First-principles data

## trigonal LaFeN2 (space group P3121, no. 152)
r2SCAN results
average electron effective mass: 2.96 m_e

## hexagonal ScCrC2 (space group P63/mmc, no. 194)
r2SCAN+rVV10, from the Fermi surface results
mean plasma frequency: 3.44 eV

## orthorhombic CsTlTe3 (space group Imm2, no. 44)
r2SCAN+rVV10 results
total magnetic moment per atom: 0.0 μB per atom

## Li2Co3O6 (space group C2/m)
r2SCAN+U results
total magnetic moment per atom: 0.0 μB per atom

## rhombohedral K4HgP2 (space group R-3m, no. 166)
r2SCAN+rVV10 results
calculated density: 2.84 g cm⁻³
ΔE vs. competing phases: -52 meV per atom
cohesive energy: 2.13 eV/atom

## NaTlCO3 (space group C2/m)
r2SCAN+rVV10 results
mean atomic volume: 14 Å^3/atom

## trigonal Sm2CF2 (space group P-3m1, no. 164)
r2SCAN results
bulk elastic modulus: 120 GPa

## rhombohedral NaPdH2 (space group R-3m, no. 166)
r2SCAN results
calculated density: 4.83 g cm⁻³
cohesive energy: 2.55 eV/atom
D(EF): 0.106 per eV per atom

## tetragonal Sc2TcIn (space group P4/mmm, no. 123)
r2SCAN results
mean atomic volume: 20 Å^3/atom

## tetragonal TbOBr (space group P4/nmm, no. 129)
r2SCAN+rVV10 results
remark: 4f moments left out
total magnetic moment per atom: 0.0 μB per atom

## orthorhombic CsLiZrSe3 (space group Cmcm, no. 63)
r2SCAN results
remark: without LO-TO splitting
highest optical phonon frequency at Γ: 441 cm⁻¹

## cubic Os2TiGe (space group Fm-3m, no. 225)
r2SCAN results
calculated density: 14.77 g cm⁻³
cohesive energy: 6.63 eV/atom
D(EF): 0.015 per eV per atom